Computed values

bare Cu(111) surface, Br atom (bonded to 3 Cu of the surface; one of 2 alike) of reacted GaBr3 (split into BrGa (on Cu) and 2 × Br (on Cu)), coverage 1.14 per nm² / PBEsol ΔSCF on r2SCAN+rVV10 geometries (remark: its lab check passed, but had no case like this; other products may be lower) / Br 3d5/2 core-level binding energy relative to E<sub>F</sub> (calibrated against one experimental peak): 68.75 eV
β-Si<sub>3</sub>N<sub>4</sub>(0001) (NH<sub>2</sub>: 6.0 nm⁻², NH: 6.0 nm⁻²), band of the Si-N stretch of NH2 bonded to Si (mixed with the motion of the slab's own bonds; the lower in wavenumber of 2 such; one mode per cell) at the reacting site after the step Ru(dmbd)(CO)3 → Ru(dmbd)(CO)2* + CO (dmbd = 2,3-dimethylbutadiene), 1.5 nm² cell / rev-vdW-DF2 (remark: such values missed their lab check in r2SCAN+rVV10; the product may have lower forms) / band position (harmonic approximation): 779 1/cm
missing W atom near the interface between an amorphous Al<sub>2</sub>O<sub>3</sub> overlayer and monolayer WSe<sub>2</sub>, 3.2 Å into the monolayer WSe2 from interface 2, at a site bonded to 6 Se / HSE06+D3(BJ) (remark: one site in one model; one charge is only metastable; includes a wider rearrangement of the stack; the carrier is trapped on other atoms nearby; not converged with the cell's size; a broken-symmetry spin state; this method missed its lab check) / defect level (-3/-4) above the valence band edge of monolayer WSe<sub>2</sub>: 1.95 eV / ε(-3/-4) below the CBM of monolayer WSe<sub>2</sub>: -0.20 eV / ε(-3/-4) − E<sub>VBM</sub>, a-Al<sub>2</sub>O<sub>3</sub>: 4.14 eV / E<sub>c</sub> − E(-3/-4), amorphous Al<sub>2</sub>O<sub>3</sub>: 1.30 eV
gaseous zirconium tetraiodide (ZrI4), I atom (bonded to Zr; one of 4 alike), isolated molecule / all-electron r2SCAN ΔSCF on r2SCAN+rVV10 geometries (remark: its lab check passed, but lacked some of these elements) / chemical shift ΔE<sub>b</sub> of the iodine 3d5/2 binding energy relative to iodine bonded to hydrogen in HI vapour: -1.24 eV
TiSi<sub>2</sub> (Fddd), self-supporting film (orientation (111), thickness 0.87 nm), with a the shortest axis and c the longest, 14 atomic layers, both faces Si-terminated and cut 0.28 Å above the next Si layer, with 4.4 Cl atoms/nm² adsorbed in an ordered layer on the top face / PBEsol on rescaled r2SCAN geometries (remark: not checked against measurements; for the clean film: partly reconstructed from the ideal cut) / E<sub>ads</sub> per Cl atom (vs. ½ Cl<sub>2</sub>, negative = exothermic, ZPE excluded): -1.96 eV
Al (Fm-3m), In solute atom at the (111) surface, unreconstructed, with the B step (close-packed, with a triangular microfacet), on the vicinal (332) surface with terraces 13.1 Å wide, one In per 8.5 Å of step, with In in place of a step-edge Al atom / PBEsol / Δz above the unrelaxed step-edge atoms: 0.37 Å / lateral offset from the unrelaxed step edge toward the lower terrace: 0.10 Å / shortest In-Al interatomic distance: 2.93 Å
Pt monomer at an A step (square microfacet) on Hf(0001) / RPBE (remark: the same calculation in r2SCAN+rVV10 missed its lab check on metal adatoms; the program warned about an electronic state; the slab's magnetism may be an artefact) / adsorption energy of the adatom attached to the step from the lower terrace, free-atom reference (negative = bound): -7.273 eV
gas-phase abstraction WH2Cp2 + CF3 → WHCp2 + CHF3 / transition-state theory with Eckart tunneling on ωB97M-V//ωB97X-D3(BJ) (remark: not checked against measurements; overstated, as the saddle lies below the reactants; strong spin-orbit coupling is left out) / log10 of the fraction of collisions leading to reaction at 100 °C (high-pressure limit): -3.2 / log10 of the fraction of collisions leading to reaction at 200 °C (high-pressure limit): -3.6 / log10 of the fraction of collisions leading to reaction at 300 °C (high-pressure limit): -3.9 / log10 of the fraction of collisions leading to reaction at 400 °C (high-pressure limit): -4.1
pristine (10-10) face of AlN, ordered monolayer of the phosphonic acid C2H7O3P (R-PO(OH)2 → RPO3H* + H*, R = ethyl, H* on a surface anion), 4.32 molecules per nm², 2 per cell / optB88-vdW on rev-vdW-DF2 geometries (remark: not checked against measurements; protons moved, so the layer isn't quite the equation's product; the molecules pull a cation off the surface, and may etch it) / per-molecule reaction energy ΔE<sub>r</sub> (from the uncoated surface and gaseous reactant, ΔE<sub>r</sub> < 0 favorable): -6.03 eV
RhSi (Pnma), self-supporting film (orientation (010), thickness 0.77 nm), 5 atomic layers / PBEsol on rescaled r2SCAN geometries (remark: this method missed its lab check on elements' work functions) / Φ: 4.88 eV
bond scission of adsorbed COOH that gives COH* and O* on rhodium (100) / optB88-vdW//rev-vdW-DF2 (remark: the same calculation in rev-vdW-DF2 missed its lab check) / forward barrier E<sub>a</sub>,fwd, referenced to the adsorbed reactant: 1.02 eV
zinc-blende GaP (F-43m), O on P's site next to interstitial H, charge +2 / r2SCAN / q<sub>Bader</sub>(Ga) averaged over 2 atoms 2.2 Å from the defect center: 0.97 e / q<sub>Bader</sub>(Ga) for one atom 2.9 Å from the defect center: 0.74 e / q<sub>Bader</sub>(P) averaged over 2 atoms 3.2 Å from the defect center: -0.80 e / q<sub>Bader</sub>(P) for one atom 3.3 Å from the defect center: -0.81 e / q<sub>Bader</sub>(Ga) for one atom 3.7 Å from the defect center: 0.77 e / q<sub>Bader</sub>(Ga) averaged over 3 atoms 3.8 Å from the defect center: 0.80 e
zinc-blende GaAs (F-43m), Sn on Ga's site next to a vacancy of Ga, charge -1, spin 1/2, about C1 symmetry, nucleus: Ga with 4 As at 2.45 to 2.48 Å, 2.45 Å from the atom with the most spin / HSE06 (remark: probably depends on the cell's size; sensitive to the k-mesh; the isotropic part lacks core polarization) / principal value of A(⁶⁹Ga) closest to zero: -36.9 MHz / middle principal value of A(⁶⁹Ga) by magnitude: -45.3 MHz / largest-magnitude principal value of the ⁶⁹Ga hyperfine tensor: -48.6 MHz
amorphous In-Zn oxide (In:Zn = 1:2), In atom (bonded to 6 O; 2.64 Å from the defect) at interstitial H (charge +1; as a hydroxyl; nearest metals Zn at 2.3 Å, Zn at 2.5 Å, Zn at 2.5 Å, In at 2.6 Å and Zn at 2.7 Å) / LAK on r2SCAN geometries (remark: such values missed their lab check, which had only other elements; a learned potential made the glass) / ¹¹⁵In quadrupole coupling C_Q (eQV_zz/h): -316 MHz
MgO (Fm-3m), Sc on Mg's site next to a vacancy of O, in its lowest form at each charge / HSE06 (remark: the pair may not be bound; the supercell may bias an open shell's anisotropy; not checked against measurements) / lowest diagonal component of the elastic dipole tensor in its principal axes, for charge state +2 and a Fermi level at the valence band edge (positive if it swells the crystal): 8.4 eV / second-largest principal value of the elastic dipole tensor P<sub>ij</sub> at q = +2 with the Fermi level at the valence band edge (positive sign for expansion): 8.9 eV / P<sub>1</sub> in the +2 charge state for E<sub>F</sub> = E<sub>v</sub> (elastic dipole principal values ordered P<sub>1</sub> ≥ P<sub>2</sub> ≥ P<sub>3</sub>, positive for dilatation of the crystal): 8.9 eV
amorphous ZrO<sub>2</sub>/amorphous Al<sub>2</sub>O<sub>3</sub> heterostructure, Zr atom (bonded to 4 O at 1.96 to 2.12 Å; 2.0 Å from the defect's centre; 0.7 Å into the amorphous ZrO2 from the interface) at an O vacancy (charge 0; 1.1 Å into the amorphous Al2O3 from the interface) in a stack / PBEsol ΔSCF on HSE06 geometries (remark: atoms' shifts narrowly missed their lab check; one small model of the interface) / XPS binding-energy shift of Zr 3d from the same atom's defect-free value: -0.63 eV / initial-state Zr 3d binding energy shift relative to the same atom in the defect-free structure: -0.24 eV / final-state (screening) contribution to the Zr 3d binding energy shift relative to the same atom in the defect-free structure: -0.39 eV
Ge(100)-(2×1), with one H on each dimer atom, ordered monolayer of the alkene C8H3F5 (Ge-H* + R-CH=CH2 → Ge-CH2CH2R*, R = pentafluorophenyl), 3.13 molecules per nm², 2 per cell / optB88-vdW on rev-vdW-DF2 geometries (remark: this kind of calculation missed its lab check; such changes were mostly too negative) / change in work function after coating, taken as the vacuum-level step with band bending neglected: 0.59 eV
[Cd(C<sub>2</sub>H<sub>5</sub>O<sub>7</sub>P<sub>2</sub>)(H<sub>2</sub>O)<sub>4</sub>]⁻(aq), octahedral, singlet, ligand bound by 2 phosphoryl O, protonated at alcohol O and phosphoryl O; ligand, in any protonation state: 1-hydroxyethane-1,1-diphosphonate / ωB97M-V/SMD//B3LYP-D4 with 12 explicit outer waters / total intrinsic atomic orbital (IAO) charge on the outer waters: -0.26 e
gas-phase ligand-exchange reaction TiH<sub>2</sub>I<sub>2</sub> + AlH<sub>3</sub> → TiH<sub>3</sub>I + AlH<sub>2</sub>I / PBE0-D3(BJ)//ωB97X-D3(BJ) (remark: not checked against measurements) / ΔH<sub>r</sub>(T = 298 K): 45.9 kJ mol⁻¹
unpassivated Si(111) surface in the 2×2 adatom–rest-atom structure, S atom (bonded to H and C, and to Si of the surface) of intact adsorbed EtSH, coverage 0.65 per nm² / HSE06 ΔSCF on r2SCAN+rVV10 geometries (remark: its lab check passed, but had no case like this; the real surface's full reconstruction is left out; at best metastable, as a reacted form is lower; less sure, as electrons probably drifted into a level that the hole pulls down) / S 2p3/2 core-level binding energy (CLBE, from the surface's pre-adsorption vacuum level, aligned to one measured peak): 169.46 eV
Al substituting for Si at the tetragonal MoSi<sub>2</sub>(110)/Ti-terminated TiN(111) coincidence interface, one solute atom per 0.71 nm², matched at 4:9 surface cells, rotated by 0.1°, TiN strained by 0.9% and 0.6% / r2SCAN (remark: not checked against measurements; an idealized interface, with no sites tried inside the TiN; the conductor would break within itself first) / free-surface segregation energy from a substitutional site in bulk MoSi<sub>2</sub> (negative if bound), solute on the MoSi<sub>2</sub> fracture surface: -0.27 eV
monoclinic Ga<sub>2</sub>O<sub>3</sub>, Zn<sub>Ga</sub>-Fe<sub>Ga</sub>, in its lowest form at each charge / HSE06 (remark: the supercell may bias an open shell's anisotropy; not checked against measurements) / lowest diagonal component of the elastic dipole tensor in its principal axes, for charge state -1 and a Fermi level at the valence band edge (positive if it swells the crystal): 5.0 eV / second-largest principal value of the elastic dipole tensor P<sub>ij</sub> at q = -1 with the Fermi level at the valence band edge (positive sign for expansion): 5.5 eV / P<sub>1</sub> in the -1 charge state for E<sub>F</sub> = E<sub>v</sub> (elastic dipole principal values ordered P<sub>1</sub> ≥ P<sub>2</sub> ≥ P<sub>3</sub>, positive for dilatation of the crystal): 5.9 eV
two-layer ZrSSe on SnSe<sub>2</sub> heterostructure in the AbC AcB stacking, with Se-Zr-S sequence from the bottom in the top layer, sites lettered from the bottom, anions in capitals, strained to a common lattice / optB86b-vdW (remark: not checked against measurements) / valence band edge referenced to the upper vacuum level: -5.848 eV / conduction-band minimum (CBM) measured from the upper-surface vacuum level: -5.297 eV
CoSi<sub>2</sub> (Fm-3m), point defect Cr<sub>i</sub> / optB86b-vdW on r2SCAN geometries / μ(Cr): 1.23 Bohr magnetons